Calculated properties

1. Sr2GeO4 [Pna2_1, orthorhombic]: r2SCAN largest squared coupling factor of the longitudinal thickness mode 1.2 %, maximum longitudinal piezoelectric coefficient d33 6.9 pC/N, piezoelectric coefficient e33 along the direction of its maximum 0.45 C m⁻², maximum effective transverse piezoelectric coefficient e31,f 0.60 C m⁻², g33,max 60.4 mV m/N, maximum energy harvesting figure of merit e31,f²/ε 3.3 GPa